First-principles data

single Zn adatom at a densely packed step edge of Nb(110) | transition-state theory on r²SCAN+rVV10 with PBEsol's prefactor (remark: this method missed its lab check on barriers; the program warned about an electronic state; the slab's magnetism may be an artefact) | rate constant k(25 °C) per path for hops along the step's lower edge: 6.2e+07 s⁻¹ | rate constant k(100 °C) per path for hops along the step's lower edge: 5.1e+08 s⁻¹ | rate constant k(250 °C) per path for hops along the step's lower edge: 5.7e+09 s⁻¹ | rate constant k(400 °C) per path for hops along the step's lower edge: 2.2e+10 s⁻¹
reaction of Pt(CH2CHCH2)2 with HBr to form Pt(CH2CHCH2)Br and CH3CHCH2 in the gas phase | ωB97M-V//ωB97X-D3(BJ) | Eckart transmission coefficient for the highest-energy transition state at 100 °C: 2.3 | Eckart transmission coefficient for the highest-energy transition state at 200 °C: 1.6 | Eckart transmission coefficient for the highest-energy transition state at 300 °C: 1.4 | Eckart transmission coefficient for the highest-energy transition state at 400 °C: 1.3
reaction of H3PO4 with In(OH)F(H2O)–NHIn(OH)2(H2O) (model compound for InN) that cleaves the In–N linkage in aqueous solution, 3 further explicit waters, etchant at 1 mol/L, a path on which the metal first binds the new group | ωB97M-V/SMD//B3LYP-D4 (remark: this method missed its lab check; the metal has fewer neighbors than in many solids, so may react far more easily than its film; the metal may hold too few waters; ωB97M-V's barriers on metals are below measured ones; forms with a further bridge, which can be much lower, were left out) | Gibbs free energy barrier at 25 °C (largest rise from the reactants or any preceding minimum, including off-path minima): 76.7 kJ/mol | decadic logarithm of the Eyring–Polanyi rate per bond in s⁻¹ at 25 °C with etchant at 1 mol dm⁻³: -0.6
amorphous Ga-Zn mixed oxide with a molar Ga-to-Zn ratio of 5:1, O atom (bonded to 3 Ga and 1 Zn at 1.88 to 2.07 Å), defect-free, quenched sample 5 | r2SCAN meta-GGA (remark: such values missed their lab check; a learned potential made the glass) | ¹⁷O C_Q: 2.31 MHz | asymmetry parameter η of the electric field gradient tensor: 0.53
baddeleyite-type hafnium(IV) oxide, complex formed by silicon replacing hafnium and silicon replacing hafnium, charge +1, spin 1/2, about C1 symmetry, nucleus: O with 3 Hf at 2.02 to 2.17 Å, 4.8 Å from the atom with the most spin | DD-PBE0 on HSE06 geometries | isotropic hyperfine interaction with the oxygen-17 nucleus: -4.01 MHz | electron–nuclear dipolar coupling constant T for ¹⁷O (A∥ = A_iso + 2T): -3.64 MHz | ∫(ρ↑ − ρ↓) dV over the atom's Voronoi cell: 0.020 electrons
Mn5 cluster on Ti(0001), lowest flat-lying form | DFT (PBEsol) (remark: the program warned about an electronic state; the slab's magnetism may be an artefact) | min. d(Mn–Mn), intracluster: 2.42 Å | nearest-neighbor distance to a surface Ti atom: 2.33 Å | net spin magnetisation of the cluster by Hirshfeld partitioning: 0.0 μB | cluster–support adhesion energy, E_adh (gas-phase cluster fixed in the adsorbed geometry as reference, positive for binding): 13.54 eV
AlN(10-10) fully covered with Al-NH2 and N-H groups (one NH2 per top Al, one H per top N), surface N atom (bonded to 3 H and Al; donating an H bond to N, donating an H bond to O; 0.1 Å above the adsorbate-free surface's top heavy atom) beside reacted acetylacetone (enol) (split into C5H7O2 (with no bond to the surface) and H (on N)), coverage 1.08 per nm² | r²SCAN+rVV10 (remark: other products may be lower) | smallest bond length d(N–H): 1.02 Å | d_max(N–H): 1.04 Å | length of the N–Al bond: 1.92 Å | H···N distance of the donated hydrogen bond: 1.94 Å | H···O distance of the donated hydrogen bond: 1.82 Å
amorphous In-Ga oxide (In:Ga = 1:2), metal with the most spin at an O vacancy holding one H (charge 0; with one electron trapped on metals) | HSE06 on r²SCAN geometries (remark: not checked against measurements; a learned potential made the glass; this method's Ga and In couplings were 30 to 70% too small in two measured radicals; the isotropic part lacks core polarization; such forms are almost never the stable ones; some sites may ionize in a larger cell; some sites have a separate and much higher structure than the next lower charge's) | ⟨A_iso(⁶⁹Ga)⟩ over 14 sites where that is Ga: 2486 MHz | lowest isotropic hyperfine constant a_iso for ⁶⁹Ga of 14 sites where that is Ga: 1362 MHz | A_iso(⁶⁹Ga), maximum over 14 sites where that is Ga: 3888 MHz | 1σ scatter of the gallium-69 isotropic hyperfine interaction over 14 sites where that metal is Ga: 819 MHz
aqueous cleavage of the Si-Ge bond of Si(OH)-Ge at a corner of a ten-atom cage cut from silicon and capped with H, as on a (111) face, with Si elsewhere (a cluster model of SiGe) by F⁻, 3 further explicit waters, etchant at 1 mol/L, associative path | ωB97M-V/SMD//B3LYP-D4 (remark: this method missed its lab check) | electronic energy ΔE of the prereaction complex referenced to the free reactants: -50.8 kJ/mol | TS1 electronic energy relative to the free reactants (Si-F bond forms): -34.3 kJ/mol | electronic energy of adduct IM1 with respect to the separated reactants: -51.1 kJ/mol | ΔE_elec of INT2 (bond broken, new group on the center) vs. separated reactants: -54.0 kJ/mol | electronic energy of the third saddle point (H transfer) relative to the separated-reactant limit: 2.7 kJ/mol | product complex (PC) electronic energy relative to infinitely separated reactants: -87.0 kJ/mol
V_N–F complex near the Si(001)/Si3N4 interface, 3.7 Å into the amorphous Si3N4 from interface 1 | r2SCAN meta-GGA (remark: one site in one model; not checked against measurements) | F dissociation energy to an interstitial site 4.5 Å into a-Si3N4, EF at the Si VBM (positive if bound): 2.08 eV | energy gained by binding F, relative to interstitial F 4.5 Å into a-Si3N4, for EF at the centre of the Si gap: 1.85 eV | EB for F relative to F_i 4.5 Å into a-Si3N4 (EF at Si CBM, EB > 0 bound): 1.23 eV
rock-salt magnesium monoxide, interstitial oxygen, net spin 1 μB at charge +1 and 0 μB at charge 0 | DD-r²SCAN | offset ΔQ of the potential energy curve minima for charge states +1 and 0: 1.89 amu^½ Å | maximum atomic displacement between charge states +1 and 0: 0.24 Å
H-terminated Si(100)-(2×1) (one H per dimer atom), etch step (*Si)2(*SiH)SiH + H(g) → (*Si)(*SiH)SiH2 + *Si• (H• breaking the Si-Si back bond; biaxially strained by -2%), 1.14 nm² cell | r²SCAN+rVV10 | change in surface-normal dipole per cell with products adsorbed vs. the pre-reaction surface (outward positive): -0.03 e Å
In-Ga-Zn oxide (amorphous, 1:1:2 metal atomic ratio), O atom (bonded to 4 Zn; 3.32 Å from the defect) at interstitial H (charge -1; as a hydroxyl; nearest metals Zn at 2.5 Å, Ga at 2.5 Å, Zn at 2.6 Å, Ga at 2.7 Å and Zn at 2.8 Å) | LAK on r²SCAN geometries (remark: such values missed their lab check; a learned potential made the glass; metals trap two of the electrons, and in HSE06 such forms are almost never as stable as charge +1; includes a lasting rearrangement of the glass) | ¹⁷O C_Q: 2.92 MHz
O interstitial near the amorphous Al2O3/amorphous In3GaZn2O8 interface, 1.4 Å into the amorphous Al2O3 from interface 2, bonded to 1 Al + 2 O at charge +2, bonded to 3 Al + 1 In at charge -2 | HSE06 hybrid DFT (remark: one site in one model; includes a wider rearrangement of the stack; this method missed its lab check) | effective Hubbard correlation energy U of the defect at charge -1: -0.44 eV
(0001) face of beta-Si3N4 bearing 6.0 OH and 6.0 NH species per square nanometre, N atom (in C8H25N4Zr; bonded to 2 C and Zr; accepting an H bond from O; one of 3 alike) of reacted Zr(NMe2)4 (turned into C8H25N4Zr (with H from the slab, on O)), coverage 0.67 per nm² | HSE06 ΔSCF on r²SCAN+rVV10 geometries (remark: its lab check passed, but had no case like this; the surface is metastable, as it has a lower form; other products may be lower) | N 1s binding energy (referenced to the vacuum level of the adsorbate-free surface, calibrated to one measured line): 403.40 eV | binding energy offset of the nitrogen 1s photoemission peak from the substrate's own peak: 0.50 eV
fluorite ceric oxide, titanium interstitial defect, with the pure elements as reservoirs | HSE06 hybrid DFT (remark: a lower state may be missing; a hybrid suits this metal reservoir poorly; not checked against measurements) | energy of defect formation with the Fermi level at the gap centre: -4.53 eV | thermodynamically stable charge state at EF = E_VBM + Eg/2: 4 e | formation energy (charge +4, Fermi level at VBM): -11.79 eV | formation energy (charge +2, Fermi level at VBM): -6.70 eV | formation energy (charge +1, Fermi level at VBM): -3.77 eV | formation energy (charge 0, Fermi level at VBM): -0.79 eV
Mg_6 on 2D hexagonal BN (monolayer), unreacted with the surface | rev-vdW-DF2 (remark: the same calculation in r2SCAN+rVV10 missed its lab check; a larger cell may hold a lower, longer shape) | heaped or upright minus flat-lying energy difference: -0.24 eV
clean InN(10-10), reaction N2H4(g) → NH2* + NH2* (dissociative adsorption; NH2 goes to the N atom and NH2 to the In atom) at two bonded surface atoms (bare In and bare N), 1.61 nm² cell | r²SCAN+rVV10 (remark: not checked against measurements) | reactant adsorption energy (negative if bound): -1.92 eV | energy change on going from the separated reactants to the product: -2.18 eV
glassy GeSe, one He atom | r²SCAN+rVV10 (remark: not checked against measurements; a learned potential made the glass) | permeation energy barrier ΔE_perm (top of the easiest pathway through the glass, with the free gas as zero), median value for 5 cells: 0.64 eV | ZPVE-corrected permeation energy barrier (top of the easiest percolation path through the glass, free gas taken as zero, median over 5 cells): 0.70 eV | activation energy for diffusion, from the most stable site to the top of the easiest path through the glass (median of 5 cells): 0.58 eV | ZPVE-corrected diffusion energy barrier (top of the easiest percolation path through the glass, lowest-energy site taken as zero, median over 5 cells): 0.60 eV
gas-phase dissociative ionization e⁻ + VCp(OH) → VCp + OH⁺ + 2 e⁻ | CCSD(T)//ωB97X-D3(BJ) (remark: not checked against measurements) | thermochemical reaction threshold ΔE(0 K): 18.47 eV
La on Ni's site in amorphous Ni50Ta50, mean over sites | PBEsol on r²SCAN geometries (remark: not checked against measurements; a learned potential made the glass; some hops differ from the host atom's; only 1 site gave a value; sites were chosen for an easy hop of the host's atom) | binding energy to a neighboring Ni vacancy (positive = attractive): 0.45 eV
a CuInP2S6-type monolayer of CuYP2Se6, relaxed from a polar start, dipole pointing up | r²SCAN+rVV10 (remark: not checked against measurements; another form is lower than the polar one) | absolute Γ-point VBM position (referenced to the vacuum above): -5.770 eV | conduction band minimum at K relative to the top vacuum level: -4.074 eV
Ge(100)-p(2×2) (clean, buckled dimers), surface Ge atom (bonded to 3 Ge, and to S of the adsorbate; 0.6 Å below the adsorbate-free surface's top heavy atom) beside intact adsorbed BuSH, coverage 0.78 per nm² | PBEsol ΔSCF on r²SCAN+rVV10 geometries (remark: its lab check passed, but had no case like this; a 3p hole stands in for the 3d one) | Ge 3d5/2 binding energy (referenced to the vacuum level of the adsorbate-free surface, calibrated to one measured line): 34.12 eV | binding energy offset of the germanium 3d5/2 photoemission peak from the substrate's own peak: 0.29 eV
In_Zr in ZrSi2(021) (Si-terminated, site depth 1.1 Å), axes c < a < b, In relaxes off the site | BEEF-vdW on rescaled rev-vdW-DF2 geometries (remark: the same calculation in rev-vdW-DF2 missed its lab check on pure metals) | substitution energy of In for Zr (In referenced to gas-phase InH3 minus 3/2 H2, Zr to solid Zr): 0.67 eV
reaction Mo(acac)3* + H* → Mo(acac)2* + Hacac* on Mo(110) precovered with 9.1 H per nm², 1.75 nm² cell, Hacac: acetylacetone (enol), acac: acetylacetonate | RPBE//rev-vdW-DF2 (remark: the barrier may be too low, as DFT didn't follow the whole path; DFT didn't follow the whole path) | Ea relative to separately adsorbed reactants: 2.54 eV
SiH2CH3 adsorbed on Si-terminated PtSi(011) (axes b < a < c) carrying 7.6 preadsorbed F per nm², 1.58 nm² cell | RPBE//rev-vdW-DF2 (remark: the same calculation in rev-vdW-DF2 missed its lab check on clean surfaces; the surface itself rearranges; the layer rearranges into a lower form than its reference; may include a further rebuilding of the surface) | E_form (ref. CH4(g), SiH4(g), H2(g)): 0.69 eV | adsorption energy difference from the bare surface (positive if weaker): 0.93 eV
4H-carborundum in P6_3mc, complex formed by magnesium replacing silicon and beryllium replacing silicon, 4H polytype, charge -2, on the Si site with 4 C at 1.88 to 1.89 Å | r2SCAN meta-GGA (remark: the ground state's spin is unsure) | mean Bader charge on 3 Si atoms at 3.4 Å from the defect centre: 2.73 e | Bader atomic charge at a single C site (distance to defect centre: 3.4 Å): -2.71 e | mean Bader charge on 2 Si atoms at 4.0 Å from the defect centre: 2.74 e
amorphous In-Ga mixed oxide with a molar In-to-Ga ratio of 2:1, O atom (bonded to 2 In and 1 Ga; 2.53 Å from the defect) at interstitial H (charge -1; as a hydroxyl; nearest metals Ga at 2.4 Å, In at 2.7 Å, In at 2.8 Å, Ga at 2.8 Å and In at 3.0 Å) | LAK on r²SCAN geometries (remark: such values missed their lab check; a learned potential made the glass; it may ionize in a larger cell; metals trap two of the electrons, and in HSE06 such forms are almost never as stable as charge +1) | ¹⁷O C_Q: 5.43 MHz
SiO2(101) (α-cristobalite, 4.9 single silanols/nm²), reaction O-GaEt2* + H2O2 → O-GaEt(OEt)* + H2O (oxidant's insertion; following O-H* + GaEt3 → O-GaEt2* + C2H6; the grafted Ga is bonded to one O and one OH of the surface), 1.63 nm² cell | r²SCAN+rVV10 (remark: the saddle covers only a later part of the step) | out-of-plane dipole moment change per cell from the starting surface to the transition state (outward positive): 0.06 e Å
BiSbTe3 in P2/m, argon interstitial defect, an ordered alloy, in the growth that favours it most, with chemical potentials relative to the elements of 0 eV for Ar | r²SCAN+rVV10 with HSE06 band edges (remark: an unsure finite-size correction; a lower state may be missing; not converged with the cell's size; not checked against measurements) | formation energy (charge +2, Fermi level at VBM): 2.72 eV | formation energy (charge 0, Fermi level at VBM): 1.85 eV | energy of defect formation with the Fermi level at the gap centre: 1.85 eV
a regular Ge-Si bond near the interface of SiO2 on Ge(001), 0.2 Å into the amorphous SiO2 from interface 2, at a site bonded to 2 Ge + 1 O + 1 Si | HSE06 hybrid DFT (remark: one site in one model; one charge is only metastable; a lower state of another sort isn't counted; includes a wider rearrangement of the stack; the defect moves or rebonds away from this site; this method missed its lab check) | +1/0 trap level above the germanium valence band edge: -0.23 eV | depth of the (+1/0) transition level below the Ge conduction band edge: 0.90 eV | (+1/0) charge transition level above the a-SiO2 VBM: 3.53 eV | E_CBM(a-SiO2) − ε(+1/0): 3.94 eV
InGaZnO4 in P2/m, Li on Zn's site next to Li on Zn's site, with its cations ordered, net spin 1 μB at charge +1 and 0 μB at charge 0 | DD-r²SCAN (remark: from an extrapolated curve; such values missed their lab check) | Franck–Condon shift dFC in charge state +1, from the geometry of charge state 0: 1.36 eV | Huang–Rhys S of the final charge state +1 after a vertical transition at the geometry of charge state 0: 49